Calculated properties

formula, symmetry, functional, ΔH_f [eV atom⁻¹]
AgCaCu, "P4/nmm, no. 129", GGA-PBEsol, -0.10
BeS5Se3Zn7, "P3m1, no. 156", GGA-PBEsol, -0.78